First-principles data

Crystal  Space group  System  Theory  Remark  Result
Na2Li2SrP2  R-3m, no. 166  -  LDA  -  hole mass (harmonic mean over directions) 0.414 m_e
Ir4Ni  Immm, no. 71  -  MACE-MPA-0 (machine-learned potential)  -  volume 13.8 Å³ per atom
HgF  I4/mmm, no. 139  -  HSE06+D3  doubtful: two programs disagree under rVV10  calculated band gap 2.50 eV
NaLuSb2O6  R3, no. 146  in the NaLuBi2O6 lattice  HSE06  -  calculated smallest direct gap 2.694 eV
In6PAs3Sb2  P-4m2  -  GGA-PBEsol  -  shear modulus (Hill average) 24.22 GPa; Young's modulus (Hill average) 62.91 GPa; elastic constant C11 89.25 GPa; elastic constant C12 26.16 GPa; elastic constant C13 41.11 GPa; elastic constant C33 73.42 GPa
Ti3SiN2  P63/mmc  -  r²SCAN  -  resistivity at 300 K 53.0 μΩ cm
Cs2K2Mg4Bi3Sb  I4mm  -  GGA-PBEsol  -  volume 35.3 Å³ per atom
TlAsSe2  R3m, no. 160  in the TlAsTe2 lattice  HSE06  -  calculated smallest direct gap 1.341 eV
Mg3BN3  P4/mmm, no. 123  +3.6% shear, axes [110] and [001]  PBE0  -  calculated smallest direct gap 2.272 eV
LaNiCu2  R-3m, no. 166  -  LDA  -  density of states within about 0.2 eV of the Fermi level 0.868 states/eV per atom; mean Fermi velocity 2.862 10⁵ m/s
BaMn2SbAs  I4mm, no. 107  -  PBEsol+DMFT  not the ground state  largest lasting moment of a d shell in the paramagnet 2.844 μB; largest instantaneous moment of a d shell 3.183 μB
KYIn2I2Cl4  P1, no. 1  -  HSE06  -  density 3.216 g/cm³; mean distance to the nearest neighbour 2.840 Å; lattice constant a 7.498 Å; lattice constant b 7.996 Å; lattice constant c 8.448 Å; mean distance from Cl to its nearest neighbour 2.627 Å